Simulation summary

## NiTi2 [I4/mmm, no. 139], lattice parameters set to Ti2Au values
MS-B86bl results
density of states N(E) averaged over approximately EF ± 0.2 eV: 0.990 states/eV per atom
average electron speed at the Fermi level: 2.970 10⁵ m/s

## Lu3S2 [R-3m, no. 166]
PBEsol results
density of states N(E) averaged over approximately EF ± 0.2 eV: 0.770 states/eV per atom
GH: 50.91 GPa
Young's modulus (Voigt–Reuss–Hill average): 127.5 GPa
second-order elastic constant C11: 153.9 GPa
second-order elastic constant C12: 36.59 GPa
second-order elastic constant C13: 61.86 GPa

## Au3Nb4 [P6/mmm, no. 191]
LDA results
remark: doubtful
density of states N(E) averaged over approximately EF ± 0.2 eV: 0.982 states/eV per atom

## Pb2CsRbAs2 [C2/m, no. 12]
PBEsol results
remark: doubtful: it relaxed to a cell whose proportions differ from the given one's by over 8%
density of states N(E) averaged over approximately EF ± 0.2 eV: 0.053 states/eV per atom
GH: 12.84 GPa
Young's modulus (Voigt–Reuss–Hill average): 32.90 GPa
second-order elastic constant C11: 47.90 GPa
second-order elastic constant C12: 15.15 GPa
second-order elastic constant C13: 16.97 GPa

## Ru2TiCN2 [Cm, no. 8]
rev-vdW-DF2 results
density of states N(E) averaged over approximately EF ± 0.2 eV: 0.553 states/eV per atom

## CuPt2Si [P4/mmm, no. 123], lattice parameters set to Rh2CuSi values
AM05 results
density of states N(E) averaged over approximately EF ± 0.2 eV: 0.417 states/eV per atom
average electron speed at the Fermi level: 5.907 10⁵ m/s

## AuAgCu2 [P4/mmm]
LAK results
density of states N(E) averaged over approximately EF ± 0.2 eV: 0.266 states/eV per atom
average electron speed at the Fermi level: 9.340 10⁵ m/s

## In2AgNb [P4/mmm, no. 123]
HSE06 results
density of states N(E) averaged over approximately EF ± 0.2 eV: 0.210 states/eV per atom
average electron speed at the Fermi level: 7.461 10⁵ m/s
GH: 56.15 GPa
Young's modulus (Voigt–Reuss–Hill average): 144.8 GPa
second-order elastic constant C11: 181.6 GPa
second-order elastic constant C12: 74.91 GPa

## InGaAsBi [P-4m2, no. 115]
PBEsol+D3 results
density of states N(E) averaged over approximately EF ± 0.2 eV: 0.069 states/eV per atom

## Y4P3Se [I4/mmm, no. 139]
PBEsol results
density of states N(E) averaged over approximately EF ± 0.2 eV: 0.208 states/eV per atom
GH: 62.89 GPa
Young's modulus (Voigt–Reuss–Hill average): 153.8 GPa
second-order elastic constant C11: 227.9 GPa
second-order elastic constant C12: 24.88 GPa
second-order elastic constant C13: 25.23 GPa

## W3Ti5 [P4/mmm, no. 123]
PBEsol results
density of states N(E) averaged over approximately EF ± 0.2 eV: 1.611 states/eV per atom
GH: 43.75 GPa
Young's modulus (Voigt–Reuss–Hill average): 120.3 GPa
second-order elastic constant C11: 235.2 GPa
second-order elastic constant C12: 136.7 GPa
second-order elastic constant C13: 127.0 GPa

## GaMoTa [I4mm, no. 107]
PBEsol results
density of states N(E) averaged over approximately EF ± 0.2 eV: 0.375 states/eV per atom
average electron speed at the Fermi level: 3.711 10⁵ m/s
GH: 102.5 GPa
Young's modulus (Voigt–Reuss–Hill average): 263.4 GPa
second-order elastic constant C11: 312.8 GPa
second-order elastic constant C12: 158.1 GPa